First-principles data

At the rev-vdW-DF2 level, an ordered monolayer of the carboxylic acid C9H18O2 (R-COOH → RCOO* + H*, R = octyl, H* on a surface anion) on bare monoclinic ZrO2(001) (3.73 molecules per nm², 1 per cell) (remark: this kind of calculation missed its lab check; such changes were mostly too negative; the surface may rebuild to a lower form; includes a rearrangement of the surface) shows a surface-dipole contribution to the work function change on coating (vacuum-level step, no band bending) of -1.66 eV.

At the r2SCAN+rVV10 on rev-vdW-DF2 geometries level, an ordered monolayer of the amine C4H11N (R-NH2 → RNH2*, R = butyl) on bare AlN(10-10) (3.24 molecules per nm², 1 per cell) (remark: this kind of calculation missed its lab check; such changes were mostly too negative; protons moved, so the layer isn't quite the equation's product) shows a surface-dipole contribution to the work function change on coating (vacuum-level step, no band bending) of -0.25 eV.

According to r2SCAN+rVV10 on rev-vdW-DF2 geometries, an ordered monolayer of the thiol C2H6S (R-SH → RS* + ½ H2, R = ethyl) on bare (111)-oriented aluminum surface (packing density 4.84 molecules/nm², 1 per supercell) (remark: this kind of calculation missed its lab check; such changes were mostly too negative; a thicker slab binds a little more weakly) has a ΔWF upon coating of -1.04 eV.

According to r2SCAN+rVV10 on rev-vdW-DF2 geometries, an ordered monolayer of the phosphonic acid C11H26NO3P (R-PO(OH)2 → RPO3H* + ½ H2, R = 11-aminoundecyl) on bare RuAl(110) (3.99 molecules per nm², 1 per cell) (remark: this kind of calculation missed its lab check; r2SCAN+rVV10's magnetism here may be an artefact; such changes were mostly too negative) has a ΔWF upon coating of -2.05 eV.